{"compound": "As1 F1 Mo1", "space_group": "#160", "system": "under uniaxial strain of +0.75% in the [11̄00] direction", "method": "HSE", "calculated lowest direct bandgap [eV]": 2.162}
{"compound": "Cs3RbCl4", "space_group": "Cmmm", "method": "GGA-PBE", "calculated lowest direct bandgap [eV]": 4.933}
{"compound": "Li3 O4 Sb1", "space_group": "#31", "method": "HSEsol", "calculated lowest direct bandgap [eV]": 4.409}
{"compound": "B2 Ga1 N2 P1", "space_group": "#8", "method": "DFT-LDA", "calculated lowest direct bandgap [eV]": 1.468}